DFT results

| crystal | system | theory | remark | electron affinity [eV] |
|---|---|---|---|---|
| BiSbSeTe2 | sheet, double layer, interlayer rotation 180°, Te at the Sb top site | DFT-LDA | doubtful | 4.72 |
| BN | sheet | r2SCAN+rVV10 | - | 0.86 |
| InGaS2 | sheet, bilayer, 180° twist, S above a hollow site | DFT-LDA | doubtful | 5.12 |
| MoSe2 | sheet, two layers, parallel, Se over Se | PBE+SOC | - | 3.84 |
| Bi2Te2Se | sheet, two layers, turned 180°, Te over Te | PBE+D3(BJ) | - | 4.47 |
| MoSeTe | sheet, double layer, interlayer rotation 180°, Se at the Te top site | DFT (PBEsol) | doubtful | 3.51 |
| Ga2SeS | sheet | PBEsol+D3 | doubtful | 3.46 |
| SnO2 | sheet | r2SCAN+D3(BJ) | - | 5.54 |
| BiSbSe2Te | sheet, two layers, turned 180°, Se over Te | r2SCAN+D3(BJ) | doubtful | 4.57 |
| PtSe2 | sheet, two layers, turned 180°, Se over Se | DFT-LDA | - | 4.69 |
| Ga2TeSe | sheet, two layers, turned 180°, Se over a hollow | PBE+D3 | doubtful | 3.67 |
| PtSSe | sheet, bilayer, one layer rotated by 180°, Se directly above Se | hybrid DFT (HSE06) | doubtful | 5.07 |